First-principles data

When the removal of one oxygen atom from an isolated MoO2(OH) molecule to leave MoO(OH) is calculated with CCSD(T)//ωB97X-D3(BJ) (remark: not checked against measurements; some of this molecule's thresholds have a large triples correction), the bond dissociation energy D_0 is 6.38 eV.
When the gas-phase dissociation AlFCl2 → AlFCl + Cl is calculated with r²SCAN-D4//ωB97X-D3(BJ) (remark: not checked against measurements), the bond dissociation energy D_0 is 4.89 eV.
When the gas-phase dissociation SiHCl → SiH + Cl is calculated with B2GP-PLYP-D3(BJ)//ωB97X-D3(BJ) (remark: not checked against measurements), the bond dissociation energy D_0 is 4.35 eV.
When the gas-phase dissociation AsEt → As + C2H5 is calculated with B2GP-PLYP-D3(BJ)//ωB97X-D3(BJ) (remark: not checked against measurements), the bond dissociation energy D_0 is 2.20 eV.
When the gas-phase dissociation Ta(GeH3)Cl4 → TaCl4 + GeH3 is calculated with PBE0-D3(BJ)//ωB97X-D3(BJ) (remark: not checked against measurements), the bond dissociation energy D_0 is 1.81 eV.
When the gas-phase dissociation nBuNH2 → nBu + NH2 (parent molecule: butylamine) is calculated with B2GP-PLYP-D3(BJ)//ωB97X-D3(BJ) (remark: not checked against measurements), the bond dissociation energy D_0 is 3.51 eV.
We ran B2GP-PLYP-D3(BJ)//ωB97X-D3(BJ) on the gas-phase dissociation PtBr2(CO) → PtBr(CO) + Br (remark: not checked against measurements; includes a large, rough spin-orbit shift) and found that its bond dissociation energy D_0 is 2.24 eV.
When the removal of one fluorine atom from an isolated CF2Br molecule to leave CFBr is calculated with CCSD(T)//ωB97X-D3(BJ) (remark: not checked against measurements), the bond dissociation energy D_0 is 3.93 eV.
We ran CCSD(T)//ωB97X-D3(BJ) on the removal of one hydrogen atom from an isolated CHFBr2 molecule to leave CFBr2 (remark: not checked against measurements) and found that its bond dissociation energy D_0 is 4.11 eV.
We ran ωB97M-V//ωB97X-D3(BJ) on the removal of one chlorine atom from an isolated YCl2 molecule to leave YCl (remark: not checked against measurements) and found that its bond dissociation energy D_0 is 4.86 eV.
When the gas-phase dissociation Ir(CO)2(NO) → Ir(CO)(NO) + CO is calculated with CCSD(T)//ωB97X-D3(BJ) (remark: not checked against measurements; some of this molecule's thresholds have a large triples correction), the bond dissociation energy D_0 is 1.42 eV.
We ran PBE0-D3(BJ)//ωB97X-D3(BJ) on the gas-phase dissociation Hf(EtCp)(NMe2)2 → Hf(EtCp)(NMe2) + NMe2 (remark: not checked against measurements) and found that its bond dissociation energy D_0 is 3.93 eV.